Computed values

At the Ziman's formula (on r²SCAN's electron-phonon coupling, with PBEsol's spin-orbit correction) level, the La-Pt-Cu-Sn compound LaPtCuSn2 (P21/m, monoclinic) shows a rise of the phonon-limited resistivity with temperature at 300 K in r2SCAN, with any correction for spin-orbit coupling of 0.345 % per K.

According to Ziman's formula (on r²SCAN's electron-phonon coupling, with PBEsol's spin-orbit correction), the Lu-Cu-In compound Lu2Cu2In (P4/mbm, tetragonal) has a rise of the phonon-limited resistivity with temperature at 300 K in r2SCAN, with any correction for spin-orbit coupling of 0.346 % per K.

According to Ziman's formula (on r²SCAN's electron-phonon coupling, with PBEsol's spin-orbit correction), anti-Th3P4-type La4Sb3 has a rise of the phonon-limited resistivity with temperature at 300 K in r2SCAN, with any correction for spin-orbit coupling of 0.343 % per K.

At the Ziman's formula (on r²SCAN's electron-phonon coupling, with PBEsol's spin-orbit correction) level, AcPd2Bi2 (P21/m) shows a rise of the phonon-limited resistivity with temperature at 300 K in r2SCAN, with any correction for spin-orbit coupling of 0.339 % per K.

According to Ziman's formula (on r²SCAN's electron-phonon coupling, with PBEsol's spin-orbit correction), Hf2NbIn (Cmcm) (spin-orbit: if heavy) has a rise of the phonon-limited resistivity with temperature at 300 K in r2SCAN, with any correction for spin-orbit coupling of 0.352 % per K.

According to Ziman's formula (on r²SCAN's electron-phonon coupling, with PBEsol's spin-orbit correction), sodium platinum germanide (Na2Pt3Ge) (R-3m, rhombohedral) has a rise of the phonon-limited resistivity with temperature at 300 K in r2SCAN, with any correction for spin-orbit coupling of 0.348 % per K.

At the Ziman's formula (on r²SCAN's electron-phonon coupling, with PBEsol's spin-orbit correction) level, yttrium zirconium antimonide (Y3Zr2Sb3) (P63/mcm, hexagonal) shows a rise of the phonon-limited resistivity with temperature at 300 K in r2SCAN, with any correction for spin-orbit coupling of 0.360 % per K.

At the Ziman's formula (on r²SCAN's electron-phonon coupling, with PBEsol's spin-orbit correction) level, barium iridium germanide (Ba2IrGe) (R3m, rhombohedral) shows a rise of the phonon-limited resistivity with temperature at 300 K in r2SCAN, with any correction for spin-orbit coupling of 0.344 % per K.

At the Ziman's formula (on r²SCAN's electron-phonon coupling, with PBEsol's spin-orbit correction) level, dihafnium silicide (I4/mcm, tetragonal) shows a rise of the phonon-limited resistivity with temperature at 300 K in r2SCAN, with any correction for spin-orbit coupling of 0.367 % per K.

According to Ziman's formula (on r²SCAN's electron-phonon coupling, with PBEsol's spin-orbit correction), titanium tungsten boride (TiWB2) (Pmc21, orthorhombic) (spin-orbit: if heavy) has a rise of the phonon-limited resistivity with temperature at 300 K in r2SCAN, with any correction for spin-orbit coupling of 0.464 % per K.

According to Ziman's formula (on r²SCAN's electron-phonon coupling, with PBEsol's spin-orbit correction), ordered Hf0.5Ti0.5N (R-3m, rhombohedral) has a rise of the phonon-limited resistivity with temperature at 300 K in r2SCAN, with any correction for spin-orbit coupling of 0.411 % per K.

At the Ziman's formula (on r²SCAN's electron-phonon coupling, with PBEsol's spin-orbit correction) level, the Hf-Re compound HfRe (Pm-3m, cubic) shows a rise of the phonon-limited resistivity with temperature at 300 K in r2SCAN, with any correction for spin-orbit coupling of 0.355 % per K.

At the Ziman's formula (on r²SCAN's electron-phonon coupling, with PBEsol's spin-orbit correction) level, scandium bismuth telluride (Sc3Bi2Te) (I4/mmm, tetragonal) shows a rise of the phonon-limited resistivity with temperature at 300 K in r2SCAN, with any correction for spin-orbit coupling of 0.356 % per K.

According to Ziman's formula (on r²SCAN's electron-phonon coupling, with PBEsol's spin-orbit correction), the Mg-Pt compound Mg2Pt (I4/mcm, tetragonal) has a rise of the phonon-limited resistivity with temperature at 300 K in r2SCAN, with any correction for spin-orbit coupling of 0.368 % per K.

According to Ziman's formula (on r²SCAN's electron-phonon coupling, with PBEsol's spin-orbit correction), Sc3P2Te (P63/mmc, hexagonal) has a rise of the phonon-limited resistivity with temperature at 300 K in r2SCAN, with any correction for spin-orbit coupling of 0.401 % per K.

According to Ziman's formula (on r²SCAN's electron-phonon coupling, with PBEsol's spin-orbit correction), zirconium tin carbide MAX phase has a rise of the phonon-limited resistivity with temperature at 300 K in r2SCAN, with any correction for spin-orbit coupling of 0.384 % per K.

According to Ziman's formula (on r²SCAN's electron-phonon coupling, with PBEsol's spin-orbit correction), the Hf-Ag compound HfAg (P4/nmm, tetragonal) has a rise of the phonon-limited resistivity with temperature at 300 K in r2SCAN, with any correction for spin-orbit coupling of 0.349 % per K.

At the Ziman's formula (on r²SCAN's electron-phonon coupling, with PBEsol's spin-orbit correction) level, C49 hafnium disilicide (Cmcm, orthorhombic) shows a rise of the phonon-limited resistivity with temperature at 300 K in r2SCAN, with any correction for spin-orbit coupling of 0.402 % per K.

According to Ziman's formula (on r²SCAN's electron-phonon coupling, with PBEsol's spin-orbit correction), Zr2CSb (P63/mmc) has a rise of the phonon-limited resistivity with temperature at 300 K in r2SCAN, with any correction for spin-orbit coupling of 0.382 % per K.

At the Ziman's formula (on r²SCAN's electron-phonon coupling, with PBEsol's spin-orbit correction) level, sodium platinum germanide (NaPtGe3) (I4mm, tetragonal) shows a rise of the phonon-limited resistivity with temperature at 300 K in r2SCAN, with any correction for spin-orbit coupling of 0.347 % per K.

At the Ziman's formula (on r²SCAN's electron-phonon coupling, with PBEsol's spin-orbit correction) level, yttrium iridium phosphide (YIr3P) (I4mm, tetragonal) shows a rise of the phonon-limited resistivity with temperature at 300 K in r2SCAN, with any correction for spin-orbit coupling of 0.360 % per K.

At the Ziman's formula (on r²SCAN's electron-phonon coupling, with PBEsol's spin-orbit correction) level, scandium iridium oxide (Sc3IrO) (Cmcm, orthorhombic) shows a rise of the phonon-limited resistivity with temperature at 300 K in r2SCAN, with any correction for spin-orbit coupling of 0.377 % per K.

According to Ziman's formula (on r²SCAN's electron-phonon coupling, with PBEsol's spin-orbit correction), barium iridium silicide (BaIrSi) (P4/nmm, tetragonal) has a rise of the phonon-limited resistivity with temperature at 300 K in r2SCAN, with any correction for spin-orbit coupling of 0.362 % per K.

According to Ziman's formula (on r²SCAN's electron-phonon coupling, with PBEsol's spin-orbit correction), fluorite-type PtSn2 has a rise of the phonon-limited resistivity with temperature at 300 K in r2SCAN, with any correction for spin-orbit coupling of 0.344 % per K.